Calculated properties

Calculations on wurtzite-structure ZnO with 2.08% cation-site occupancy by titanium and 2.08% charge-compensating metal-site vacancies (zero stress, one Zn46TiO48 SQS supercell, coherent switching path through the planar layered-hexagonal structure) with LDA (remark: the same calculation in r2SCAN+rVV10 missed its lab check; real films switch at far lower fields) yield an intrinsic coercive field from the maximum slope of the switching path, forward of 17.2 MV/cm and an intrinsic coercive field from the maximum slope of the switching path, backward of 17.2 MV/cm.

Calculations on inward diffusion of B at the ferromagnetic Co(0001) surface (2.1 B atoms/nm², from the lowest-energy site within 2.15 Å below the surface to the lowest-energy site at a depth of 2.15–4.3 Å) with BEEF-vdW on rescaled rev-vdW-DF2 geometries (remark: not checked against measurements; a lower route may have been missed) yield a zero-point-exclusive overall barrier height of 1.78 eV.

Calculations on an O atom (bonded to 3 In and 1 Zn; 2.88 Å from the defect) at interstitial H (charge +1; as a hydroxyl; nearest metals In at 2.5 Å, In at 2.6 Å, In at 2.7 Å, In at 2.7 Å and In at 3.0 Å) in amorphous In-Ga-Zn-O (In:Ga:Zn = 5:1:3) with HSE06 on r2SCAN geometries (remark: such values missed their lab check; a learned potential made the glass) yield an electric quadrupole coupling constant C_Q of the O-17 nucleus of -2.72 MHz.

With PBEsol (partly with r2SCAN force constants) + T-matrix and Boltzmann transport, we obtain for Pd at a substitutional site (PdC) in diamond (C) (net charge: +1, unpaired electrons: 1, free-carrier scattering omitted) (remark: the same calculation in r2SCAN missed its lab check on dopants that give free carriers; leaves out scattering by the defect's spin or reorientation; rough, as it's largely extrapolated to long waves; rough, as its spin state depends on the k-points) a lattice thermal conductivity κL (300 K, 1e21 defects/cm³) of 71.3 W/m·K.

With RPBE, we obtain for Co_3 adsorbed on the (2×2) O(hcp)/Ru(0001) surface at 0.25 ML O coverage (best structure from the search, no reaction with the substrate) (remark: the same calculation in r2SCAN+rVV10 missed its lab check; rests on an intact structure that is metastable against reacting with the surface) a detachment energy of one atom to an isolated adatom of 1.24 eV.

Calculations on the elementary step CCHCHCCHC(C)O* + * → CCHCHCCHCO* + C* on Rh(211) with r2SCAN+rVV10//rev-vdW-DF2 (remark: not checked against measurements; the slab's lower magnetic state isn't used) yield an energy change of the surface reaction, each species adsorbed on its own of -0.80 eV.

With ωB97M-V//ωB97X-D3(BJ), we obtain for the unimolecular decomposition of La(SiH3)Cl2(g) to La(SiH3)Cl(g) and Cl(g) (remark: not checked against measurements) a 0 K bond dissociation energy of 5.38 eV.

With r2SCAN ΔSCF, we obtain for an O–O defect pair (O_{i}–O_{i}) in bixbyite In2O3 (charge 0, atom: O with 1 O at 1.49 Å and 3 In at 2.13 to 2.22 Å, bonded to the defect's own O) (remark: such values missed their lab check) an O 1s core-level shift relative to the perfect crystal of 2.16 eV, an initial-state contribution to the O 1s core-level shift relative to the perfect crystal of 1.78 eV and a screening contribution to the O 1s binding-energy shift with respect to the pristine crystal of 0.38 eV.

With CCSD(T)//PBE0-D3(BJ), we obtain for the gas-phase reaction CH3CH2CH2N(CH3)CH3 → CH3CH2CH2 + N(CH3)2 (remark: not checked against measurements) a molar reaction enthalpy at 298 K of 328.6 kJ mol⁻¹.

Calculations on the gas-phase reaction TaF4(NCO) → TaF4 + NCO with r2SCAN-D4//PBE0-D3(BJ) (remark: not checked against measurements) yield a bond dissociation energy at 298 K (as an enthalpy) of 437.2 kJ mol⁻¹.

With r2SCAN, we obtain for CdTe (F-43m) ([110] tensile deformation with full transverse and shear relaxation) an energy relative to the unstrained structure at 15% tensile strain of 75.0 meV atom⁻¹, an energy relative to the unstrained structure at 17.5% tensile strain of 96.3 meV atom⁻¹, an energy relative to the unstrained structure at 20% tensile strain of 118.3 meV atom⁻¹, an energy relative to the unstrained structure at 22.5% tensile strain of 140.3 meV atom⁻¹, an energy relative to the unstrained structure at 23.8% tensile strain of 151.4 meV atom⁻¹ and an energy relative to the unstrained structure at 25% tensile strain of 161.8 meV atom⁻¹.

Calculations on the gas-phase reaction Cu(hfac) → Cu + hfac (hfac: hexafluoroacetylacetonato) with ωB97M-V//PBE0-D3(BJ) (remark: not checked against measurements) yield a bond dissociation energy at 298 K (as an enthalpy) of 368.4 kJ mol⁻¹, a reaction Gibbs free energy at 298 K and 1 bar of 323 kJ mol⁻¹, a reaction Gibbs free energy at 500 K and 1 bar of 292 kJ mol⁻¹ and a reaction Gibbs free energy at 700 K and 1 bar of 261 kJ mol⁻¹.

With CCSD(T)//ωB97X-D3(BJ), we obtain for gaseous PHMe (name: hydrido(methyl)phosphorus) (remark: not checked against measurements) a vertical ionization energy of 8.84 eV, an AIE of 8.70 eV, a vertical first electron affinity of 0.81 eV, an adiabatic electron affinity EA_ad of 0.88 eV and a vertical detachment energy (VDE) of the anion of 0.89 eV.

Calculations on a Ga atom (with a share of the trapped electrons; neighbours O at 1.86 and 1.94 Å; H at 2.15 Å; nearest metal Zn at 2.40 Å; 2.15 Å from the defect) at an O vacancy holding one H (charge -1; as H on metal; the missing O was bonded to 3 Ga; nearest metals Ga at 1.8 Å, Ga at 2.2 Å, Ga at 2.4 Å, Ga at 2.8 Å and Zn at 3.2 Å) in amorphous In-Ga-Zn-O (In:Ga:Zn = 1:4:1) with HSE06 ΔSCF on r2SCAN geometries (remark: not checked against measurements; a learned potential made the glass; it may ionize in a larger cell; metals trap two of the electrons, and in HSE06 such forms are almost never as stable as charge +1; without the cell's charged background, about 0.2 eV higher per unit of positive charge) yield a Ga 2p core-level binding energy shift relative to the Ga average in the defect-free film of -0.86 eV.

Calculations on an O vacancy near the interface of SiO2 on Si(001) under 1.5% biaxial tension (2.7 Å into the amorphous SiO2 from interface 1, at a site bonded to 2 Si) with HSE06 (remark: one site in one model; one charge is only metastable; not converged with the cell's size; this method missed its lab check; includes rebonding) yield a 1D configuration coordinate offset ΔQ, charge states +2/+1 of 5.1 amu^½ Å.

Calculations on a Mn-for-Hf substitution (MnHf) in ordered Hf0.5Zr0.5O2 (Pc) (chemically ordered alloy, most stable configuration at every charge state) with DD-r2SCAN (remark: the supercell may bias an open shell's anisotropy; not checked against measurements) yield a lowest principal value of the elastic dipole tensor for q = -2, EF = E_VBM (positive = expansive) of 2.0 eV, a middle principal elastic dipole moment at charge -2, Fermi level at VBM (sign convention: positive expands the crystal) of 9.0 eV and a maximum eigenvalue of the elastic dipole tensor Pij for q = -2 and EF = E_VBM (positive = expansive) of 9.7 eV.